Computed values

DFT (PBE) run on trigonal Rb2SnF6 [P-3], [0001]–[1-100] shear strain: +3.6% finished: mean distance to the nearest neighbour = 2.222 Å, shortest distance from Rb to its first shell of neighbours = 2.965 Å, longest distance from Rb to its first shell of neighbours = 3.274 Å